First-principles data

* ZrTi4N (C2/c): r2SCAN meta-GGA N quadrupolar coupling magnitude 0.169 MHz, highest N NQR frequency 0.147 MHz
* Ba3Bi4O12 (Im-3m): r2SCAN meta-GGA Bi quadrupolar coupling magnitude 104 MHz, highest Bi NQR frequency 17.3 MHz, O-site Vzz 15.4 ×10²¹ V/m², oxygen electric field gradient (EFG) asymmetry parameter 0.04, O quadrupolar coupling magnitude 9.53 MHz, highest O NQR frequency 2.86 MHz
* CsK2Mg2F7 (I4/mmm): r2SCAN meta-GGA K quadrupolar coupling magnitude 1.55 MHz, highest K NQR frequency 0.774 MHz, Mg-site Vzz -0.122 ×10²¹ V/m², magnesium electric field gradient (EFG) asymmetry parameter 0.00, Mg quadrupolar coupling magnitude 0.587 MHz, highest Mg NQR frequency 0.176 MHz
* SrAg8Ga4 (I4/mmm): r2SCAN meta-GGA Ga quadrupolar coupling magnitude 9.16 MHz, highest Ga NQR frequency 4.58 MHz
* CaPdGa2Si (Cmcm): r2SCAN meta-GGA Pd quadrupolar coupling magnitude 94.5 MHz, highest Pd NQR frequency 28.0 MHz, Ga-site Vzz 2.11 ×10²¹ V/m², gallium electric field gradient (EFG) asymmetry parameter 0.29, Ga quadrupolar coupling magnitude 8.74 MHz, highest Ga NQR frequency 4.43 MHz
* MgScZrS4 (Imma): r2SCAN meta-GGA Sc quadrupolar coupling magnitude 2.79 MHz, highest Sc NQR frequency 0.590 MHz, Zr-site Vzz -2.14 ×10²¹ V/m², zirconium electric field gradient (EFG) asymmetry parameter 0.47, Zr quadrupolar coupling magnitude 9.12 MHz, highest Zr NQR frequency 2.63 MHz
* LaZnGa2Al (I-4m2): r2SCAN meta-GGA Zn quadrupolar coupling magnitude 9.70 MHz, highest Zn NQR frequency 2.91 MHz, Ga-site Vzz 2.01 ×10²¹ V/m², gallium electric field gradient (EFG) asymmetry parameter 0.44, Ga quadrupolar coupling magnitude 8.31 MHz, highest Ga NQR frequency 4.28 MHz
* ScZnAl2 (P4/mmm): r2SCAN meta-GGA Zn quadrupolar coupling magnitude 7.00 MHz, highest Zn NQR frequency 2.10 MHz, Al-site Vzz 1.90 ×10²¹ V/m², aluminum electric field gradient (EFG) asymmetry parameter 0.29, Al quadrupolar coupling magnitude 6.72 MHz, highest Al NQR frequency 1.98 MHz
* TiTaSb (I4/mmm): r2SCAN meta-GGA Ta quadrupolar coupling magnitude 2221 MHz, highest Ta NQR frequency 476 MHz, Sb-site Vzz -2.19 ×10²¹ V/m², antimony electric field gradient (EFG) asymmetry parameter 0.08, Sb quadrupolar coupling magnitude 28.8 MHz, highest Sb NQR frequency 8.63 MHz
* BaSrSn2Bi (Imm2): r2SCAN+rVV10 Sr quadrupolar coupling magnitude 28.3 MHz, highest Sr NQR frequency 4.65 MHz, Bi-site Vzz 84.5 ×10²¹ V/m², bismuth electric field gradient (EFG) asymmetry parameter 0.52, Bi quadrupolar coupling magnitude 862 MHz, highest Bi NQR frequency 141 MHz
* BaSrAgAu (Amm2): r2SCAN meta-GGA Sr quadrupolar coupling magnitude 19.6 MHz, highest Sr NQR frequency 3.26 MHz, Ag-site Vzz 7.45 ×10²¹ V/m², silver electric field gradient (EFG) asymmetry parameter 0.10
* SrYIO6 (P-31c): r2SCAN meta-GGA O quadrupolar coupling magnitude 8.64 MHz, highest O NQR frequency 2.59 MHz
* Sr2Pd2In (C2/c): r2SCAN meta-GGA In quadrupolar coupling magnitude 86.4 MHz, highest In NQR frequency 14.4 MHz
* K2MoO2(PO4) (Fmm2): r2SCAN+U Mo quadrupolar coupling magnitude 5.57 MHz, highest Mo NQR frequency 1.64 MHz, P-site Vzz -0.49 ×10²¹ V/m², phosphorus electric field gradient (EFG) asymmetry parameter 0.87
* KBeSnCl5 (C2/c): r2SCAN+rVV10 Be quadrupolar coupling magnitude 0.041 MHz, highest Be NQR frequency 0.022 MHz, Sn-site Vzz -10.6 ×10²¹ V/m², tin electric field gradient (EFG) asymmetry parameter 0.34
* LaIn2 (P6/mmm): r2SCAN meta-GGA In quadrupolar coupling magnitude 70.7 MHz, highest In NQR frequency 11.8 MHz